Compound, Space group, Case, Functional, Remark, Result
PdNiBi2, P-3m1, "(11-20) surface, 4.3 Å film", DFT-PBE, -, mean NN distance 2.616 angstrom; extent of the slab's atomic coordinates along the surface normal 2.648 angstrom; shortest interatomic distance d_min 2.576 angstrom
ordered Ge₀.₂₅Si₀.₇₅O₂, C2, -, rigid-ion Morse (force field), -, V/N 14.5 Å³ per atom
GeSb₂SeTe₃, R3m, -, rev-vdW-DF2, -, V/N 29.9 Å³ per atom
ZrSnGeSiO₈, P-1, -, rigid-ion Morse (force field), -, V/N 10.5 Å³ per atom
(11-20) ordered Mg₀.₅Zn₀.₅Te surface, R3m, thickness t = 6.6 Å, DFT-PBEsol, -, electron affinity (EA) 3.64 eV
ThAgPO, P4/nmm, -, optB86b-vdW, doubtful: it includes the strain energy of another functional's geometry, formation energy from the elements -2.01 eV per atom
delta′-NbN, P63/mmc, "neutral Nb vacancy, 36-atom cell, N-rich", r2SCAN+rVV10, doubtful: it includes the strain energy of another functional's geometry, energy of formation -0.54 eV
(11-20) AlBN₂ surface, P3m1, thickness t = 7.1 Å, DFT-PBE, -, electron affinity (EA) 2.48 eV
(010) In₂GaP₃ surface, Imm2, thickness t = 6.1 Å, DFT-r2SCAN, -, computed E_g (direct) 1.300 eV
(11-20) ordered AlAs₀.₅Sb₀.₅ surface, P3m1, thickness t = 8.4 Å, DFT-PBE, -, valence band maximum below the vacuum level 5.14 eV
CsMnI₃, P6₃/mmc, "strontium-on-cesium substitution, sublattice concentration 1/6", DFT-PBEsol, doubtful, net spin magnetisation per cell 0.065 μB; highest spin magnetic moment among all atomic sites 4.254 μB
MgCd₂ZnO₄, Pm, "arsenic-on-oxygen substitution (next to 1 Cd, 1 Mg and 2 Zn), doped with 6.25% arsenic", DFT-HSE06, -, computed electronic gap between occupied and empty levels 1.113 eV; net spin magnetisation per cell 1 μB; highest spin magnetic moment among all atomic sites 0.344 μB
CsCl-type SrCd, -, -, WC+SOC, -, density of states within about 0.4 eV of the Fermi energy 0.708 states/eV per atom
NbMo₃S₈, Pmm2, "indium-on-molybdenum substitution (site 1 of 3), sublattice concentration 1/6", PBE+D3(BJ), doubtful, density of states within about 0.4 eV of the Fermi energy 0.492 states/eV per atom
CdCl₂, C2/m, "gallium-on-cadmium substitution, sublattice concentration 1/12", vdW-DF-cx, doubtful: it includes the strain energy of another functional's geometry, substitutional energy 1.11 eV
SiGe, Iba2, "Al substituting for Ge, 1 in 16", DFT-r2SCAN, doubtful: it includes the strain energy of another functional's geometry, substitutional energy 0.19 eV